## amorphous oxide with a metal composition of In:Ga:Zn = 3:1:2, metal atom (of those within 4 Å) whose 1s level changes most at interstitial H (charge +1)
r2SCAN results
remark: such values missed their lab check; a learned potential made the glass; some sites include a lasting rearrangement of the glass
absolute ⁶⁷Zn C_Q (mean of 11 sites where that metal is Zn): 21.9 MHz
smallest magnitude of C_Q = e²qQ/h for ⁶⁷Zn among 11 sites where the species is Zn: 8.0 MHz
highest absolute value of C_Q(⁶⁷Zn) across 11 Zn-occupied sites: 27.6 MHz
SD (1σ) of abs(C_Q) for ⁶⁷Zn over 11 Zn sites: 5.7 MHz
average absolute quadrupolar coupling constant C_Q of Zn-67, 7 sites bonded to 4 O: 23.7 MHz
average absolute quadrupolar coupling constant C_Q of Zn-67, 4 sites bonded to 5 O: 18.7 MHz

## amorphous Ga-Zn-O with Ga:Zn = 1:1, nearest metal to an H on metal at an O vacancy holding one H (charge +1)
HSE06 on r2SCAN geometries results
remark: such values missed their lab check; a learned potential made the glass; some sites include a lasting rearrangement of the glass
absolute ⁶⁷Zn C_Q (mean of 10 sites where that metal is Zn): 22.6 MHz
smallest magnitude of C_Q = e²qQ/h for ⁶⁷Zn among 10 sites where the species is Zn: 8.5 MHz
highest absolute value of C_Q(⁶⁷Zn) across 10 Zn-occupied sites: 51.4 MHz
SD (1σ) of abs(C_Q) for ⁶⁷Zn over 10 Zn sites: 11.4 MHz

## low-density amorphous InGaZnO4 (4.75 g/cm³), metal atom (of those within 4 Å) whose 1s level changes most at an O vacancy (charge +2)
LAK on r2SCAN geometries results
remark: such values missed their lab check; a learned potential made the glass; some sites include a lasting rearrangement of the glass
absolute ⁶⁷Zn C_Q (mean of 14 sites where that metal is Zn): 45.8 MHz
smallest magnitude of C_Q = e²qQ/h for ⁶⁷Zn among 14 sites where the species is Zn: 15.0 MHz
highest absolute value of C_Q(⁶⁷Zn) across 14 Zn-occupied sites: 58.1 MHz
SD (1σ) of abs(C_Q) for ⁶⁷Zn over 14 Zn sites: 13.5 MHz
average absolute quadrupolar coupling constant C_Q of Zn-67, 10 sites bonded to 3 O: 52.9 MHz
average absolute quadrupolar coupling constant C_Q of Zn-67, 4 sites bonded to 4 O: 28.3 MHz

## amorphous In-Zn-O with In:Zn = 2:1, metal with a share of the trapped electrons at interstitial H (charge -1; with two electrons trapped on metals)
LAK on r2SCAN geometries results
remark: such values missed their lab check; a learned potential made the glass; most sites may ionize in a larger cell; some sites aren't minima in HSE06; some sites include a lasting rearrangement of the glass; most sites are probably less stable than at charge +1
absolute ⁶⁷Zn C_Q (mean of 6 sites where that metal is Zn): 21.7 MHz
smallest magnitude of C_Q = e²qQ/h for ⁶⁷Zn among 6 sites where the species is Zn: 14.7 MHz
highest absolute value of C_Q(⁶⁷Zn) across 6 Zn-occupied sites: 30.0 MHz
SD (1σ) of abs(C_Q) for ⁶⁷Zn over 6 Zn sites: 6.6 MHz

## amorphous oxide with a metal composition of In:Ga:Zn = 4:1:1, nearest metal to an H on metal at an O vacancy holding one H (charge -1; with two electrons trapped on metals)
LAK on r2SCAN geometries results
remark: such values missed their lab check; a learned potential made the glass; most sites may ionize in a larger cell; some sites include a lasting rearrangement of the glass; most sites are probably less stable than at charge +1
absolute ⁶⁷Zn C_Q (mean of 6 sites where that metal is Zn): 23.6 MHz
smallest magnitude of C_Q = e²qQ/h for ⁶⁷Zn among 6 sites where the species is Zn: 18.4 MHz
highest absolute value of C_Q(⁶⁷Zn) across 6 Zn-occupied sites: 33.1 MHz
SD (1σ) of abs(C_Q) for ⁶⁷Zn over 6 Zn sites: 5.5 MHz